Computed values

With DFT (PBE), we obtain for Hf substituting for Ta in ZrTaC2 (R-3m) (1 in 7) (remark: doubtful: it includes the strain energy of another functional's geometry) a substitution energy E$_{sub}$ of -0.7 eV.
Calculations on Cd at the In position (Cd$_\text{In}$) in InGaS$_{3}$ (R32) (1 in 6) with PET-OMat-S (machine-learned potential) yield a substitution energy E$_{sub}$ of 0.8 eV.
With DFT (PBE), we obtain for Cd at the Mg position (Cd$_\text{Mg}$) in MgRuSn$_{4}$ (I4/mcm) (1 in 4) a substitution energy E$_{sub}$ of 0.7 eV.
Calculations on In at the Zn position (In$_\text{Zn}$) in Mg$_{3}$Zn$_{2}$O$_{5}$ (Immm) (1 in 10) with PET-OMat-S (machine-learned potential) yield a substitution energy E$_{sub}$ of 1.4 eV.
With MACE-MPA-0 (machine-learned potential), we obtain for O substituting for N in WC-type NbN (P-6m2) (under +1.5% of biaxial strain in the (0001) plane, 1 in 18) a substitution energy E$_{sub}$ of -0.7 eV.
With MACE-MPA-0 (machine-learned potential), we obtain for Sb at the Se position (Sb$_\text{Se}$) in TiSnS$_{3}$Se (P3m1) (1 in 4) (remark: doubtful: it includes the strain energy of another functional's geometry) a substitution energy E$_{sub}$ of 1.5 eV.
Calculations on F at the O position (F$_\text{O}$) (next to 1 W) in WMoO$_{6}$ (P4/nmm) (1 in 24) with optB88-vdW (remark: doubtful: it includes the strain energy of another functional's geometry) yield a substitution energy E$_{sub}$ of -1.4 eV.
With LAK, we obtain for Bi at the Ge position (Bi$_\text{Ge}$) in Si$_{2}$GeSn (R3m) (1 in 7) (remark: doubtful: it includes the strain energy of another functional's geometry) a substitution energy E$_{sub}$ of 1.8 eV.